Calculated properties

Q: What does r2SCAN+D3(BJ) give for a sheet of CdSnSeTe [R3m] (2 layers)?
A: The density of electronic states g(E) within roughly 0.2 eV on either side of the Fermi level is 0.136 states/eV per atom.

Task: estimate the DFT-LDA result for the (101) face of Zn3Ni2Nb [P4/mmm] (10.9 Å film).
Answer: density of electronic states g(E) within roughly 0.2 eV on either side of the Fermi level 0.687 states/eV per atom

Task: estimate the GGA-PBEsol result for Ni5Pt2 [C2/m].
Answer: density of electronic states g(E) within roughly 0.2 eV on either side of the Fermi level 1.514 states/eV per atom, spin polarisation of the electronic states near the Fermi level -67.86 %, G_Hill 98.17 GPa, Hill-averaged Young's modulus 259.5 GPa, maximum site-projected spin moment 0.723 Bohr magnetons and Poisson's ratio (Voigt–Reuss–Hill average) 0.322

Task: estimate the r²SCAN result for the (001) face of SnGaMn [I4/mmm] (12.2 Å film).
Answer: density of electronic states g(E) within roughly 0.2 eV on either side of the Fermi level 0.483 states/eV per atom, spin polarisation of the electronic states near the Fermi level -35.13 % and maximum site-projected spin moment 3.795 Bohr magnetons

Task: estimate the r²SCAN result for the (10-10) face of TiZrGe [P-62m] (6.1 Å film).
Answer: density of electronic states g(E) within roughly 0.2 eV on either side of the Fermi level 1.420 states/eV per atom

Task: estimate the r2SCAN+SOC result for the (10-11) face of InAu2Mg4 [R-3m] (4.0 Å film) (remark: doubtful).
Answer: density of electronic states g(E) within roughly 0.2 eV on either side of the Fermi level 0.408 states/eV per atom

Q: What does r²SCAN give for the (100) face of Zn2Ag2Ca [I4/mmm] (4.1 Å film) (remark: doubtful)?
A: The density of electronic states g(E) within roughly 0.2 eV on either side of the Fermi level is 0.370 states/eV per atom.

Q: What does GGA-PBEsol give for the (100) surface of Co4PtNi8 [C2/m] (7.8 Å film)?
A: The density of electronic states g(E) within roughly 0.2 eV on either side of the Fermi level is 1.345 states/eV per atom, the spin polarisation of the electronic states near the Fermi level is -70.07 % and the maximum site-projected spin moment is 1.971 Bohr magnetons.

Task: estimate the r2SCAN+rVV10 result for the (110) face of Al5Co4Ru [P4/mmm] (8.1 Å film).
Answer: density of electronic states g(E) within roughly 0.2 eV on either side of the Fermi level 0.699 states/eV per atom

Task: estimate the GGA-PBEsol result for the (001) face of AgMgF4 [P21/c] (5.4 Å film).
Answer: density of electronic states g(E) within roughly 0.2 eV on either side of the Fermi level 0.693 states/eV per atom

Task: estimate the GGA-PBEsol result for the (10-10) face of Zn2Au2MgBa [P-3m1] (7.8 Å film).
Answer: density of electronic states g(E) within roughly 0.2 eV on either side of the Fermi level 0.529 states/eV per atom

Q: What does HSE give for the (100) face of Cu8Ge [I4/mmm] (15.3 Å film)?
A: The density of electronic states g(E) within roughly 0.2 eV on either side of the Fermi level is 0.205 states/eV per atom.